Calculated properties

crystal	system	theory	remark	net Bader charge on the cluster [e]	adhesion energy against the free cluster frozen in this shape (positive if bound) [eV]
Mo_3 adsorbed on TMS-functionalized α-cristobalite SiO2(101) (2.4 O-TMS and 2.4 OH groups per nm²)	most stable of the structures adsorbed flat	r²SCAN+rVV10	may include a change of the surface itself; an atom lies within the surface	0.38	1.40